First-principles data

ZnCd4Se2Te3 (R3m, no. 160) / Stillinger-Weber (force field) / shear modulus (Hill average): 24.20 GPa / Young's modulus (Hill average): 62.40 GPa / elastic constant C11: 83.07 GPa / elastic constant C12: 33.05 GPa / elastic constant C13: 30.75 GPa / elastic constant C33: 88.66 GPa
(11-20)-oriented Cd5SSe3Te surface (R3m, no. 160), 6.5 Å thick film / DFT (PBEsol) / surface energy: 0.34 J/m2
(1 0 0)-oriented Zn4CdS3Se2 surface (I-4m2, no. 119), 7.8 Å thick film / HSE06 hybrid DFT / computed smallest direct gap: 2.654 eV
IrNiSe4 (C2/m) / rVV10 / lowest optical phonon at the zone centre (negative if imaginary): 84.33 cm⁻¹
In5Sr (P6/mmm, no. 191) / DFT-LDA (remark: doubtful: it includes the strain energy of another functional's geometry) / formation energy: -0.29 eV/atom
In3AlCu2Ag (Amm2, no. 38) / PET-OMat-S (machine-learned potential) (remark: doubtful: the cell and its end members may not have kept one structure) / energy of mixing from AgCu2Al4 and AgCu2In4 in the I4mm structure: 47.03 meV/atom
TiTe4 (P4/mcc, no. 124) / HSE06 hybrid DFT / computed band gap: 0.00 eV
HfVS2Se2 (C2/m), sheet, 1 layer / HSE06+D3(BJ) (remark: doubtful: the cells may be in different spin or electronic states, so their differences needn't come from the stated change) / density of states within about 0.2 eV of the Fermi level: 0.074 states/eV per atom / spin polarisation near the Fermi level: 40.07 % / largest spin moment on one atom: 1.341 μB
Ca4Se3 (R-3m, no. 166) / r2SCAN meta-GGA / formation energy: -1.94 eV/atom
Sn2Pb3Se5, (010) surface slab, around 9 Å thick, {100} surface in the parent cubic setting, substitutional Zn on the outermost Sn sites / HSE06 hybrid DFT / electron affinity: 4.03 eV
In5Ga2P4As3 (Cm), S substituting for P (site 3 of 4), 1 in 12 / r²SCAN+rVV10 (remark: doubtful) / substitution energy: 0.00 eV
TlGeSbBr6 (P312, no. 149), neutral Cu in an interstitial position, 27-atom supercell / HSE06 hybrid DFT / computed widest gap near the Fermi level: 1.980 eV / computed gap between filled and empty levels: 0.000 eV / net spin moment of the cell: 1 μB / largest spin moment on one atom: 0.163 μB